First-principles data

crystal & symmetry & system & method & remark & result \\
\hline
RbCaCO3F & P-6m2 & (11-20) surface, 7.7 Å film & r2SCAN meta-GGA & - & E_surf 0.51 J/m² \\
Mg₃S₂Se & Immm & (010) face, 7.9 Å film & r²SCAN+D4 & - & electron affinity 2.64 eV \\
InAl₄Sb₅ & Imm2 & - & DFT (PBEsol) & - & E_onset (α = 10 μm⁻¹) 1.853 eV; R(589 nm) 45.72 %; n(589 nm) 4.746; k (589 nm) 1.399; n(193 nm) 0.737; k (193 nm) 2.101 \\
Hf₄TiW & Amm2 & - & HSE06 hybrid DFT & - & formation energy 0.16 eV/atom \\
HfSe3 & P21/m & - & rVV10 & doubtful: the average over energy may be far from the value at the Fermi level itself, and can even change the other way & N(E) within ~0.4 eV of EF 0.140 states/eV per atom \\
Hf₂CrRh & P4/mmm & - & PBEsol+DMFT & - & maximum dynamically screened moment of a d shell in the paramagnetic state 0.972 μ_B; largest instantaneous d-electron local moment 2.192 μ_B; ratio of the quasiparticle effective mass to the band mass 1.708 \\
BaCaZnAs₂ & Cmc2₁ & - & r2SCAN meta-GGA & - & V/N 26.8 Å³/atom \\
NbCr2SeS5 & Cm & - & PBEsol+DMFT & - & maximum dynamically screened moment of a d shell in the paramagnetic state 2.755 μ_B; largest instantaneous d-electron local moment 3.079 μ_B \\
Mg3Pb4Se7 & C2/m & - & DFT (PBEsol) & - & effective mass of electrons 0.21 mₑ \\
MgCd₃Te₄ & Amm2 & Bi dopant on a Te site (BiTe) (next to 2 Cd and 2 Mg), 1 in 16 & GAM & doubtful: it includes the strain energy of another functional's geometry & energy of substitution 2.25 eV \\
Ga₇AlAs₇Sb & R3m & neutral Ga vacancy (VGa) (site 2 of 7), 48-atom cell & HSE06 hybrid DFT & - & computed E_gap (HOMO-LUMO) 0.000 eV \\
Sc₆FeZn₅ & Immm & (001) face, 6.9 Å film & r2SCAN meta-GGA & - & E_surf 1.41 J/m² \\
BaSr₂Ga₂Si₂ & Immm & (010) face, 12.1 Å film & HSE06 hybrid DFT & doubtful: it includes the strain energy of another functional's geometry & E_surf 0.90 J/m² \\
UCuGe & P6̄m2 & - & DFT (PBEsol) & - & N(E) within ~0.2 eV of EF 2.543 states/eV per atom; Fermi-surface average of vF 0.850 10⁵ m/s; spin polarisation in the vicinity of the Fermi level 72.76 %; largest atomic spin magnetic moment 2.043 μ_B \\
Hf₃Zr₄VN₈ & R3̄m & neutral Zr vacancy (Vac(Zr)) (site 2 of 2), 32-atom cell & DFT (PBEsol) & - & N(E) within ~0.4 eV of EF 0.329 states/eV per atom; spin polarisation in the vicinity of the Fermi level 15.31 %; total magnetization of the cell 2.563 μ_B; largest atomic spin magnetic moment 1.140 μ_B \\
ScZnGaO₄ & Imma & - & HISS & - & computed widest DOS gap near the Fermi level EF 5.486 eV; computed E_gap (HOMO-LUMO) 5.486 eV \\